DFT results

## orthorhombic AlKSb4 (Pnma), temperature: 300, doping: 20
scattering in proportion to the density of states in r2SCAN with spin-orbit coupling results
Seebeck coefficient at room temperature and an electron concentration of 10²⁰ cm⁻³ with a scattering rate proportional to the density of states: 25 μV/K
thermopower at p = 10²⁰ cm⁻³ and T = 300 K with a scattering rate proportional to the density of states: 14 μV/K

## orthorhombic CaSrGe (Pnma), temperature: 300, doping: 20
scattering in proportion to the density of states in r2SCAN with spin-orbit coupling results
Seebeck coefficient at room temperature and an electron concentration of 10²⁰ cm⁻³ with a scattering rate proportional to the density of states: -20 μV/K
thermopower at p = 10²⁰ cm⁻³ and T = 300 K with a scattering rate proportional to the density of states: 129 μV/K

## tetragonal Pb3Sr5 (I4/mcm), temperature: 300, doping: 20
scattering in proportion to the density of states in r2SCAN with spin-orbit coupling results
Seebeck coefficient at room temperature and an electron concentration of 10²⁰ cm⁻³ with a scattering rate proportional to the density of states: -94 μV/K
thermopower at p = 10²⁰ cm⁻³ and T = 300 K with a scattering rate proportional to the density of states: -91 μV/K

## hexagonal Al3LuC3 (P63/mmc), temperature: 300, doping: 20
scattering in proportion to the density of states in r2SCAN with spin-orbit coupling results
Seebeck coefficient at room temperature and an electron concentration of 10²⁰ cm⁻³ with a scattering rate proportional to the density of states: -74 μV/K
thermopower at p = 10²⁰ cm⁻³ and T = 300 K with a scattering rate proportional to the density of states: 37 μV/K

## SrAgP (P63/mmc), temperature: 300, doping: 20
scattering in proportion to the density of states in r2SCAN with spin-orbit coupling results
Seebeck coefficient at room temperature and an electron concentration of 10²⁰ cm⁻³ with a scattering rate proportional to the density of states: -7 μV/K
thermopower at p = 10²⁰ cm⁻³ and T = 300 K with a scattering rate proportional to the density of states: 29 μV/K

## rhombohedral BiAg3Se3 (R3c), temperature: 300, doping: 20
scattering in proportion to the density of states in r2SCAN with spin-orbit coupling results
Seebeck coefficient at room temperature and an electron concentration of 10²⁰ cm⁻³ with a scattering rate proportional to the density of states: -124 μV/K
thermopower at p = 10²⁰ cm⁻³ and T = 300 K with a scattering rate proportional to the density of states: 28 μV/K

## hexagonal Ga2SrAs2 (P63/mmc), temperature: 300, doping: 20
scattering in proportion to the density of states in r2SCAN with spin-orbit coupling results
Seebeck coefficient at room temperature and an electron concentration of 10²⁰ cm⁻³ with a scattering rate proportional to the density of states: 93 μV/K
thermopower at p = 10²⁰ cm⁻³ and T = 300 K with a scattering rate proportional to the density of states: 10 μV/K

## tetragonal Ga3Ru (P42/mnm), temperature: 300, doping: 20
scattering in proportion to the density of states in r2SCAN with spin-orbit coupling results
Seebeck coefficient at room temperature and an electron concentration of 10²⁰ cm⁻³ with a scattering rate proportional to the density of states: -77 μV/K
thermopower at p = 10²⁰ cm⁻³ and T = 300 K with a scattering rate proportional to the density of states: 66 μV/K

## tetragonal InRbTe2 (I4/mcm), temperature: 300, doping: 20
scattering in proportion to the density of states in r2SCAN with spin-orbit coupling results
Seebeck coefficient at room temperature and an electron concentration of 10²⁰ cm⁻³ with a scattering rate proportional to the density of states: -8 μV/K
thermopower at p = 10²⁰ cm⁻³ and T = 300 K with a scattering rate proportional to the density of states: 62 μV/K

## BeGeAs2 (I-42d), temperature: 300, doping: 20
scattering in proportion to the density of states in r2SCAN with spin-orbit coupling results
Seebeck coefficient at room temperature and an electron concentration of 10²⁰ cm⁻³ with a scattering rate proportional to the density of states: -41 μV/K
thermopower at p = 10²⁰ cm⁻³ and T = 300 K with a scattering rate proportional to the density of states: 46 μV/K

## hexagonal GaMgLa (P-62m), temperature: 300, doping: 20
scattering in proportion to the density of states in r2SCAN with spin-orbit coupling results
Seebeck coefficient at room temperature and an electron concentration of 10²⁰ cm⁻³ with a scattering rate proportional to the density of states: 20 μV/K
thermopower at p = 10²⁰ cm⁻³ and T = 300 K with a scattering rate proportional to the density of states: 13 μV/K